Computed values

Σ77 (645)[11-2] symmetric tilt grain boundary in CsCl-type RhAl by DFT (r2SCAN) => r_void,max (void center to nearest nucleus) 2.22 Å
CuAu-ordered Ga₀.₅Al₀.₅As, substitutional erbium on the gallium site, an ordered alloy by hybrid DFT (HSE06) => only stable charge state 0.00 e
hydrogen-passivated Si(110) surface with one H per outermost Si atom, O atom (in ClMoO2; bonded to Mo; one of 2 alike) of the adsorbed product of the step Si-H* + MoO2Cl2 → Si-MoO2Cl* + HCl, coverage 0.80 per nm² by PBEsol ΔSCF on r²SCAN+rVV10 geometries (remark: not checked against measurements; the product may have lower forms; less sure, as electrons probably drifted into a level that the hole pulls down) => O 1s binding energy minus that of O bonded to Mo in gaseous MoO₂Cl₂ -3.01 eV
SnNi₃ in Pmmn, r2SCAN structure, axes a < c < b by LAK => areal ballistic conductance for transport normal to the (111) plane 0.743 ×10¹⁵ S/m²
low-density amorphous InGaZnO₄ (5.24 g/cm³), O atom (bonded to 2 Ga and 1 Zn; 3.71 Å from the defect) at interstitial H (charge -1; as a hydroxyl; nearest metals Ga at 2.5 Å, In at 2.8 Å, Zn at 3.1 Å, Ga at 3.2 Å and Zn at 5.4 Å) by HSE06 on r²SCAN geometries (remark: such values missed their lab check; a learned potential made the glass; it may ionize in a larger cell; metals trap two of the electrons, and in HSE06 such forms are almost never as stable as charge +1; includes a lasting rearrangement of the glass) => oxygen-17 quadrupolar coupling C_Q 5.24 MHz
the Σ49 (853)[-111] symmetric tilt grain boundary in fcc Rh by r²SCAN + Landauer transport (remark: this method missed its lab check) => resistance–area product (RA) 0.469 fΩ m², average electron reflection coefficient 52.0 %, Landauer conductance divided by cross-sectional area 1.108 ×10¹⁵ S/m²
an isolated pair of neutral Co and Lu atoms, lowest electronic state found, positive if the Lu end is positive by scalar-relativistic r²SCAN => dipole moment at a separation of 0.7 Å 4.74 D, dipole moment at a separation of 0.8 Å 1.75 D, dipole moment at a separation of 0.9 Å 1.85 D, dipole moment at a separation of 1 Å 1.83 D, dipole moment at a separation of 1.1 Å 1.70 D, dipole moment at a separation of 1.2 Å 1.49 D
H_ad–Hf_W complex, free-standing 2H-phase WSe₂ single layer by r²SCAN+rVV10 => q at E_F = E_VBM + E_g/2 -1 e
hydroxylated α-Al₂O₃(0001) surface with 15.3 bridging OH groups per nm², F atom (bonded to Hf; accepting an H bond from O; one of 3 alike) of intact adsorbed HfF4, coverage 0.73 per nm² by r²SCAN on r²SCAN+rVV10 geometries => initial-state Bader charge of F (no core hole) -0.74 e, atoms-in-molecules (AIM) charge on F with the core vacancy present and its charge counted 0.02 e, Bader electrons gained by the adsorbate upon core-hole creation (overestimates the charge transfer) 0.14, range (max − min) of F 1s shifts over like atoms in the initial-state approximation 0.11 eV
hydroxylated bixbyite In2O3(111), with 3.4 bridging OH per nm², reaction O-H* + Sn(iPr)(NMe2)3 → O-Sn(iPr)(NMe2)2* + HNMe2 (first ligand exchange), 1.78 nm² cell by r²SCAN+rVV10 => difference in zero-point energy between the transition state and the adsorbed state -0.08 eV, zero-point correction to E_TS, with the separated reactants as the zero of energy -0.07 eV, ZPE shift of the initial-state adsorption energy (before reaction) 0.01 eV, change in the reaction energy on including ZPE, for separated reactants going to separated products 0.06 eV
bilayer of α-In2Se3-type In2S3 (fourfold side up) on α-In2Se3-type In2S3 (fourfold side down) with its upper layer shifted 7/12 of the cell's long diagonal from AbBcA AbCcA stacking, sites lettered from the bottom, anions in capitals, AbBcA BcAaB is at 1/3 by r²SCAN+rVV10 (remark: not checked against measurements) => energy relative to AbBcA BcAaB stacking 9.70 meV per unit cell, van der Waals gap (distance between facing atomic planes) 3.082 Å
m-ZrO₂, oxygen vacancy, on the O site with 4 Zr neighbours at a mean 2.21 Å, net spin 1 μB at charge +1 and 0 μB at charge 0, in a metastable form at charge +1 by DD-r²SCAN (remark: the host also self-traps holes; such values missed their lab check) => photoluminescence linewidth at 0 K for recombination of a valence-band hole with the defect in charge state 0 0.51 eV
interstitial N₂ molecule in 3:2:1 amorphous In-Ga-Zn oxide (ratio In:Ga:Zn), at a site beside a void where it rests at charge 0 as an N2 molecule, with N bonded to no metal, and N bonded to no metal, Fermi level at the conduction band minimum, against N2 gas by hybrid DFT (HSE06) (remark: a learned potential made the glass; not checked against measurements; without dispersion; one site in one model) => E_form, charge state 0 1.82 eV
the reaction CH3C(CH3)OH* → CH3C(CH3)O* + H* on Co(0001) by harmonic transition-state theory on rev-vdW-DF2 (remark: this method missed its lab check on barriers) => decadic logarithm of the forward rate coefficient in s⁻¹ at 200 °C 7.7, decadic logarithm of the forward rate coefficient in s⁻¹ at 300 °C 8.7, decadic logarithm of the forward rate coefficient in s⁻¹ at 400 °C 9.3, lg(k_rev/s⁻¹) at 300 °C, site-normalised, unit coverages 0.6
a shorted capacitor of tetragonal (P4mm) PbTiO3 (001) between Pt(001) electrodes, 17 cation planes thick, ending in PbO, at -3% biaxial strain, fcc Pt strained to fit the film, abrupt single-domain model, planes counted from the interface that the polarization points away from by r²SCAN+rVV10 (remark: not checked against measurements) => mean QTAIM charge of the cations in cation plane 1 1.47 e, mean QTAIM charge of the cations in cation plane 2 2.26 e, mean QTAIM charge of the cations in cation plane 3 1.43 e, mean QTAIM charge of the cations in cation plane 4 2.27 e, mean QTAIM charge of the cations in cation plane 5 1.43 e, mean QTAIM charge of the cations in cation plane 6 2.26 e
β-Si₃N₄, complex of the nitrogen vacancy and substitutional carbon on the silicon site, charge 0, Cs symmetry by RPBE at r²SCAN's lattice => mean C–N distance (defect C to 3 N neighbours) 1.460 Å